DFT results

a search for hops corrected in HSE06 (with a learned potential, which alone relaxed some or all structures) predicts that Gd3AlO6 (Cmc21) (ion: H, by: interstitial, directions: 1) (remark: here with no correction for the supercell's size) has a migration barrier for interstitial H along the easiest path, by HSE06 of 0.533 eV. a search for hops corrected in HSE06 (with a learned potential, which alone relaxed some or all structures) predicts that dicalcium germanate (Pnma, #62) (ion: H, by: interstitial, directions: 1) has a migration barrier for interstitial H along the easiest path, by HSE06 of 0.39 eV. a search for hops corrected in HSE06 (with a learned potential, which alone relaxed some or all structures) predicts that MgZrO3 (R3c) has a migration barrier for interstitial H along the easiest path, by HSE06 of 0.727 eV. HSE06 (on a learned potential's structures, which DFT didn't relax again where its forces were small, with any size correction from that potential's own relaxations, and in HSE06's lattice) predicts that Sr2Fe2O5 (Fmmm, #69) has a migration barrier for interstitial H along the easiest path, by HSE06 of 0.495 eV. HSE06 (on a learned potential's structures, which DFT didn't relax again where its forces were small, with any size correction from that potential's own relaxations, and in HSE06's lattice) predicts that double perovskite barium zinc tungstate (ion: H, by: interstitial, directions: 1) has a migration barrier for interstitial H along the easiest path, by HSE06 of 0.782 eV. a search for hops corrected in HSE06 (with a learned potential, which alone relaxed some or all structures) gives KSr2ScSi2O8 (P-3m1) a migration barrier for interstitial H along the easiest path, by HSE06 of 0.628 eV. a search for hops corrected in HSE06 (with a learned potential, which alone relaxed some or all structures) gives CrTiO4 (Cmmm, #65) a migration barrier for interstitial H along the easiest path, by HSE06 of 0.693 eV. a search for hops corrected in HSE06 (with a learned potential, which alone relaxed some or all structures) predicts that CrTi2O6 (C2/m, #12) has a migration barrier for interstitial H along the easiest path, by HSE06 of 0.885 eV.